DFT results

P-3m1 Pr2O3(0001) on Fm-3m LiH(100) by r²SCAN+rVV10 with HSE06 band edges (remark: 4f levels left out) => E_v(Pr₂O₃) - E_v(LiH) -1.55 eV, E_c(Pr₂O₃) - E_c(LiH) -0.320 eV
P3m1 CuScS₂ (112̄0) grown on Pm3̄m BaSnO₃ (110) by r²SCAN+rVV10 with HSE06 band edges => E_v(CuScS₂) - E_v(BaSnO₃) 2.66 eV, E_c(CuScS₂) - E_c(BaSnO₃) 1.92 eV
GaSb/Zn₀.₁₂₅Cd₀.₆₂₅Mg₀.₂₅Se interface, (110) orientation, at the in-plane lattice constant of GaSb by HSE06 + spin-orbit coupling => E_v(GaSb) - E_v(Zn₀.₁₂₅Cd₀.₆₂₅Mg₀.₂₅Se) 1.67 eV, theoretical bandgap of GaSb 0.593 eV, theoretical bandgap of Zn₀.₁₂₅Cd₀.₆₂₅Mg₀.₂₅Se 1.80 eV
P6₃/mmc MoSe₂ (0001) on top of C2/m AlNbO₄ (001) by r²SCAN+rVV10 => work of separation 0.387 J/m2, d_min (film–substrate) 3.21 Å, interface dipole -0.0536 eV
Fm3̄m Ag (111) contact to P3₁21 GaAsO₄ (0001), lattice match 3 by r²SCAN+rVV10 with HSE06 band edges (remark: this method failed a lab check: a barrier's change between two metals on one substrate) => Schottky barrier to the conduction band 1.05 eV, Schottky barrier to the valence band 4.26 eV
bilayer ThNBr by r²SCAN+rVV10 (remark: this method failed a lab check: normal stiffness) => k_n 41.2 GPa/nm
Fm3̄m Co₂MnSn (100) on top of F4̄3m AlAs (100), lattice match 2 by r²SCAN+rVV10 => d_min (film–substrate) 2.33 Å, interface dipole 0.524 eV
Mg₂Ir₅GaB₂ (P4/mbm) by r2SCAN => heat of formation -0.58 eV atom⁻¹
P6/mmm YbSi₂ (112̄1) contact to F4̄3m BAs (110) by r²SCAN+rVV10 with HSE06 band edges (remark: this method failed a lab check: a barrier's change between two metals on one substrate) => Schottky barrier to the conduction band 1.45 eV, Schottky barrier to the valence band 0.306 eV
Pm3̄m NiAl (110) on top of C2/c GdNbO₄ (110), lattice match 3 by r²SCAN+rVV10 (remark: this method failed a lab check: work of separation) => work of separation 1.01 J/m2
I4₁/amd TiO₂ (101) grown on I4̄2d SiO₂ (100), lattice match 2 by r²SCAN+rVV10 with HSE06 band edges => E_v(TiO₂) - E_v(SiO₂) 0.548 eV, E_c(TiO₂) - E_c(SiO₂) -3.69 eV
AlGaN (Al fraction 0.5)/AlGaN (Al fraction 0.625) interface, (0001) orientation, at the in-plane lattice constant of AlN by HSE06 + spin-orbit coupling => E_c(Al₀.₆₂₅Ga₀.₃₇₅N) - E_c(Al₀.₅Ga₀.₅N) 0.170 eV, theoretical bandgap of Al₀.₅Ga₀.₅N 4.37 eV, theoretical bandgap of Al₀.₆₂₅Ga₀.₃₇₅N 4.69 eV
Fm-3m Au(110) on I-43d Sc4C3(110) by r²SCAN+rVV10 with HSE06 band edges (remark: this method failed a lab check: a barrier's change between two metals on one substrate) => Schottky barrier to the conduction band 0.993 eV, Schottky barrier to the valence band -0.0239 eV
YScO₃/PbZr₀.₂₅Ti₀.₇₅O₃ interface, (001) orientation, at the in-plane lattice constant of BiScO₃ by a dielectric-dependent hybrid + spin-orbit coupling => E_v(YScO₃) - E_v(PbZr₀.₂₅Ti₀.₇₅O₃) -0.887 eV, theoretical bandgap of YScO₃ 6.38 eV, theoretical bandgap of PbZr₀.₂₅Ti₀.₇₅O₃ 2.49 eV
IrNb–a-HfO₂ interface by r²SCAN with HSE06 band edges (remark: a learned potential made the glass; doubtful) => Schottky barrier to the valence band 3.89 eV
I4/mcm CuAl₂ (101) on top of C2/m Al₂O₃ (100) by r²SCAN+rVV10 => d_min (film–substrate) 2.05 Å, interface dipole 1.05 eV
4H-SiC channel with an a-Al₀.₉La₀.₁O₁.₅ dielectric by r2SCAN (remark: a learned potential made the glass) => insulator density 3.30 g/cm3, optical dielectric constant of the insulator 2.77
P4/mmm MnIr (112) on top of Pm3̄m PrHg (110) by r²SCAN+rVV10 => work of separation 3.45 J/m2, d_min (film–substrate) 2.70 Å, Φ(MnIr) − Φ(PrHg) 0.913 eV
ordered Ga₀.₇₅Al₀.₂₅N (Pm) by r²SCAN+rVV10 => K_0 204 GPa
In0.1875Ga0.8125As0.3125P0.6875/In0.1875Al0.8125As0.3125P0.6875 on GaAs(001) by HSE06 + spin-orbit coupling => E_c(In₀.₁₈₇₅Al₀.₈₁₂₅As₀.₃₁₂₅P₀.₆₈₇₅) - E_c(In₀.₁₈₇₅Ga₀.₈₁₂₅As₀.₃₁₂₅P₀.₆₈₇₅) -0.231 eV, E_v(In₀.₁₈₇₅Ga₀.₈₁₂₅As₀.₃₁₂₅P₀.₆₈₇₅) - E_v(In₀.₁₈₇₅Al₀.₈₁₂₅As₀.₃₁₂₅P₀.₆₈₇₅) 0.474 eV, theoretical bandgap of In₀.₁₈₇₅Ga₀.₈₁₂₅As₀.₃₁₂₅P₀.₆₈₇₅ 1.74 eV, theoretical bandgap of In₀.₁₈₇₅Al₀.₈₁₂₅As₀.₃₁₂₅P₀.₆₈₇₅ 1.99 eV
Fm3̄m Ag (110) contact to P4̄m2 InGaAs₂ (100) [zincblende (110)] by r²SCAN+rVV10 with HSE06 band edges (remark: this method failed a lab check: a barrier's change between two metals on one substrate) => Schottky barrier to the conduction band 0.245 eV, Schottky barrier to the valence band 0.314 eV
Im3̄m Nb (110) on top of F4̄3m BeS (110) by r²SCAN+rVV10 => d_min (film–substrate) 2.40 Å, interface dipole 0.458 eV
Pt (111) bonded to HfO₂ (001) (tetragonal zirconia type) by r²SCAN+rVV10 with HSE06 band edges => Schottky barrier to the conduction band 2.58 eV; vs experiment: Pt on HfO2: Schottky barrier for electrons 3.3 eV (film, from band gap minus valence band offset, XPS)
Tl (0001) bonded to lithium niobate-type LiNbO₃ (112̄0) by r²SCAN+rVV10 => interface distance d_int 2.50 Å